Calculated properties

S6 Se2 Sn3 Zr1 (C2/m) was studied in B3PW91, where its computed band gap equals 1.5 eV.

Ag1 F6 K1 (R-3m) (at 1.5 GPa) was studied in LDA, where its computed band gap equals 1.3 eV.

Bi1 In1 O4 (Cmcm) was studied in BEEF-vdW (remark: doubtful: the gap is so narrow that the bands may be crossed or inverted), where its computed band gap equals 0.1 eV.

Within HSE06, As1 Rb3 (Fm-3m) is found to have a computed band gap of 0.9 eV.